Computed values

tetragonal La₂RhNi₃Si₄ [P4̄m2, No. 115], neutral silicon monovacancy (V_Si) (site 1 of 3), 30-atom cell by WC → average DOS within approximately ±0.4 eV of the Fermi level 0.644 states/eV per atom
orthorhombic HfZr₅In₆ [Immm, No. 71], scandium substituting for zirconium (Sc_Zr) (site 3 of 3), 1 in 15 by HSE06 → average DOS within approximately ±0.4 eV of the Fermi level 0.518 states/eV per atom
monoclinic Ni₈CuSn₂Sb [Cm, No. 8], neutral antimony-on-copper antisite defect (Sb_Cu), 48-atom cell by SOGGA11 → average DOS within approximately ±0.4 eV of the Fermi level 0.764 states/eV per atom
SrMgAl3 [I-4m2], neutral Sr vacancy, 45-atom cell by r²SCAN-L → average DOS within approximately ±0.4 eV of the Fermi level 0.308 states/eV per atom
Bi2Te3-type In2Te3 [R-3m], Cd substituting for In, 1 in 14 by HSE06+D3(BJ) → average DOS within approximately ±0.4 eV of the Fermi level 0.220 states/eV per atom
monoclinic HfTi₄C₂N₃ [C2/m, No. 12], neutral nitrogen monovacancy (V_N) (next to 2 Hf and 4 Ti), 30-atom cell by LDA → average DOS within approximately ±0.4 eV of the Fermi level 0.332 states/eV per atom
triclinic Ca₃Ga₃Si [P1̄, No. 2] by r2SCAN → average DOS within approximately ±0.4 eV of the Fermi level 0.462 states/eV per atom
tetragonal La₂IrNi₄Sb₃ [P4̄m2, No. 115], neutral nickel-on-antimony antisite defect (Ni_Sb) (4-fold site), 30-atom cell by PBEsol → average DOS within approximately ±0.4 eV of the Fermi level 0.877 states/eV per atom
tetragonal YPdZnGe₂ [I4̄m2, No. 119], silicon substituting for germanium (Si_Ge), 1 in 10 by r2SCAN → average DOS within approximately ±0.4 eV of the Fermi level 0.206 states/eV per atom
trigonal Ba₃Ta₂TiO₉ [P3̄m1, No. 164], chlorine substituting for oxygen (Cl_O) (next to 2 Ta), 1 in 27 by r²SCAN+D3(BJ) → average DOS within approximately ±0.4 eV of the Fermi level 0.263 states/eV per atom
monoclinic In₅GaN₄As₂ [Cm, No. 8] by MS1 → average DOS within approximately ±0.4 eV of the Fermi level 0.068 states/eV per atom
RuCu3Zn4 [P4/mmm], neutral Zn vacancy, 32-atom cell by HSE06 → average DOS within approximately ±0.4 eV of the Fermi level 0.261 states/eV per atom